First-principles data

An O vacancy in La2(SeO3)3 (No. 62) (defect on 8d at 0.07, 0.04, 0.85, under the growth conditions where it forms most easily) was studied in r2SCAN with HSE06 band edges (remark: further charges may be stable), where its formation energy (EF = Eg/2) equals 0.76 eV.
Within r2SCAN with HSE06 band edges, a Li substitutional on Zn in SrCaZnP2 (No. 36) (under the most favorable growth conditions for the defect) is found to have an E_f(q = +1, EF = E_VBM) of 1.46 eV, an E_f(q = 0, EF = E_VBM) of 0.71 eV and an E_f(q = -1, EF = E_VBM) of 0.74 eV.
a (110)-oriented MgAl2SiN4 surface (No. 121) (terminated by N over 2 Al, from the bulk band edges) was studied in DFT-r2SCAN, where its VBM depth below vacuum equals 6.50 eV.
Within r2SCAN with HSE06 band edges, a Sr vacancy in Sr2CoTaO6 (No. 225) (remark: further charges may be stable) is found to have a no. of unpaired e⁻ (charge +2) of 0.00, a no. of unpaired e⁻ (charge -1) of 1 and a no. of unpaired e⁻ (charge -2) of 0.00.
The (001) surface of Hf2NbSb (P4/mmm) (ending in half a plane of Sb over Hf) was studied in DFT-r2SCAN, where its E_vac − EF equals 4.77 eV.
Within DFT-r2SCAN, a (10-14)-oriented MgZr2N surface (No. 166) (terminated by Zr over MgN) is found to have a direction-averaged surface stress (tensile positive) of 1.4 N/m.
Within DFT-r2SCAN, a dilute Ti impurity in A15 Nb3Ge (remark: it replaces Ge; with a chemical potential of -1.53 eV for the replaced atom) is found to have an impurity solution energy relative to its pure element of -0.82 eV.
Mg on Ga's site in AgCuGa2Se4 (I-4) (site 2d at 0 0.5 0.75, in the growth that favours it most) was studied in r2SCAN with HSE06 band edges, where its formation energy (EF = Eg/2) equals 0.19 eV.
A C substitutional on Sb in Ba2MgBiSb (No. 36) was studied in r2SCAN+rVV10 with HSE06 band edges, where its transition level ε(+1/0) measured from the VBM equals 0.18 eV, its transition level ε(+1/0) measured down from the CBM equals 1.01 eV, its transition level ε(0/−1) measured from the VBM equals 0.68 eV and its transition level ε(0/−1) measured down from the CBM equals 0.51 eV.
a (121)-oriented andalusite-type Al2GeO5 surface (terminated by Al (out of AlO) over 2 O (out of Al2Ge2O7), Al, O, Al2Ge2O5 (out of Al2Ge2O7), O (out of AlO) and O, from the bulk band edges) was studied in DFT-r2SCAN, where its VBM depth below vacuum equals 7.59 eV.
An In substitutional on Cd in HgCd2SeS2 (No. 36) (under the most favorable growth conditions for the defect) was studied in r2SCAN+rVV10 with HSE06 band edges, where its formation energy (EF = Eg/2) equals -0.36 eV.
Within r2SCAN+rVV10, the (100) surface of BaCaMnTe3 (Cmcm) (ending in BaCaMnTe3 over BaCaMnTe3) is found to have a vertical relaxation of surface manganese (negative towards the centre of the slab) of -0.11 Å, a vertical relaxation of surface barium (negative towards the centre of the slab) of -0.20 Å and a vertical relaxation of surface calcium (negative towards the centre of the slab) of -0.39 Å.
An O vacancy in CaY2O4 (No. 63) (4c site (0, 0.47, 0.25), most favorable growth conditions for this defect) was studied in r2SCAN with HSE06 band edges (remark: further charges may be stable), where its formation energy (EF = Eg/2) equals -1.88 eV.
Within DFT-r2SCAN, a (100)-oriented rutile GeO2 surface (No. 136) (terminated by O over Ge, from the bulk band edges) is found to have a VBM depth below vacuum of 8.63 eV.
Within DFT-HSE06, S hopping between interstitial positions in β-Si3N4 (No. 176) (neutral) is found to have a migration barrier along [0 0 1] of 0.83 eV.
Within r2SCAN+rVV10, the (011) surface of Ba3SiO (Imma) (ending in half a plane of Ba over Si, from the bulk band edges) is found to have a VBM depth below vacuum of 2.62 eV.
Within r2SCAN with HSE06 band edges, K on Ba's site in Ba(AsF6)F (P-1) is found to have an emission FWHM at room temperature for electron capture in charge state 0 of 1.03 eV.
Within DFT-HSE06, As on Si's site next to Sc on Si's site in 4H-SiC (P63mc) is found to have a μ_spin(q = +1) of 1 μ_B and a μ_spin(q = 0) of 0 μ_B.
a (110)-oriented C2H10F10N2Np2 surface (No. 15) (terminated by half a layer of F over F) was studied in r2SCAN+rVV10, where its specific surface energy equals 0.58 J m-2.
Within r2SCAN with HSE06 band edges, F on S's site in CuAlSeS (I212121) (in the growth that favours it most) is found to have an E_f(q = +1, EF = E_VBM) of 0.68 eV, an E_f(q = 0, EF = E_VBM) of 2.80 eV and an E_f(q = -1, EF = E_VBM) of 4.55 eV.
a (001)-oriented MnRhAs2 surface (No. 26) (terminated by As over As) was studied in DFT-r2SCAN, where its E_vac − EF equals 5.23 eV.
Within CCSD(T) embedded in RPA+, Cl migration by the vacancy mechanism in SrTiO3 (tetragonal, on O's site, paired with a vacancy of O, charge +3) (remark: The guest and the vacancy have formal charges of one sign, so they may repel, and be kept together only by the definition; this method missed its lab check) is found to have an E_mig for diffusion in three dimensions of 0.59 eV.
a (102)-oriented Sr3Sc2O5Te surface (No. 123) (terminated by half a layer of Sr over O, from the bulk band edges) was studied in DFT-HSE06, where its E_vac − E_CBM equals 0.40 eV.
A dilute In impurity in cubic TiAl3 was studied in DFT-r2SCAN (remark: it replaces Al; with a chemical potential of -0.22 eV for the replaced atom), where its impurity solution energy relative to its pure element equals 0.63 eV.
Within DFT-HSE06, the complex formed by Sn at a substitutional site and Sn at a substitutional site in diamond (C) (remark: Sn_C–Sn_C(+1) may not be converged) is found to have a pairing energy for Sn_C^× + Sn_C^× + h⁺ -> (Sn_C–Sn_C)^• (isolated defects minus complex) of -2.45 eV.
C on Al's site in Al2CS (I-42d) (in the growth that favours it most) was studied in r2SCAN with HSE06 band edges (remark: further charges may be stable), where its formation energy (EF = Eg/2) equals 3.01 eV.
Within DFT-HSE06, a (110)-oriented ZnSc2Se4 spinel surface (terminated by half a layer of ScSe2 over ZnScSe2, from the bulk band edges) is found to have a VBM depth below vacuum of 6.23 eV.
An O self-interstitial in post-titanite CaGe2O5 was studied in r2SCAN with HSE06 band edges (remark: further charges may be stable), where its transition level ε(+1/0) measured from the VBM equals 1.31 eV, its transition level ε(+1/0) measured down from the CBM equals 3.57 eV, its transition level ε(0/−1) measured from the VBM equals 2.78 eV, its transition level ε(0/−1) measured down from the CBM equals 2.09 eV, its transition level ε(−1/−2) measured from the VBM equals 3.13 eV and its transition level ε(−1/−2) measured down from the CBM equals 1.75 eV.
a (010)-oriented Ba4Ir3O10 surface (No. 14) (terminated by O over IrO2) was studied in DFT-r2SCAN, where its direction-averaged surface stress (tensile positive) equals 0.8 N/m.
a (10-11)-oriented SnGe surface (No. 186) (terminated by half a layer of Sn over Sn and Ge and, on the other side, terminated by half a layer of Sn over Ge) was studied in DFT-r2SCAN, where its γ_avg equals 0.90 J m-2 and its mean surface stress (fxx + fyy)/2 (tension positive) equals 0.9 N/m.
Interstitial H in Na3SiSe4 (P21/c) was studied in DD-RSH-CAM, where its transition level ε(+1/−1) measured from the VBM equals 1.66 eV and its transition level ε(+1/−1) measured down from the CBM equals 2.01 eV.
A Bi self-interstitial in zircon-type BiVO4 was studied in r2SCAN with HSE06 band edges (remark: further charges may be stable), where its PL FWHM (300 K, hole capture, initial charge +2) equals 0.72 eV.